Calculated properties

1. *HCOOH → *HCOO + *H on (CH₃)₃CN*-precovered Mo(321), 3.0 (CH₃)₃CN* nm⁻², 1.67 nm² surface supercell: harmonic transition-state theory on rev-vdW-DF2 (remark: this method missed its lab check on clean surfaces' barriers; the layer has a lower arrangement that the search missed; counts from the reactant's rearranged layer; the search may have missed a lower arrangement of the layer; any barrier to entering the layer is left out) log10 of the reaction probability per collision from the gas (300 °C, if the layer doesn't block it) 0.0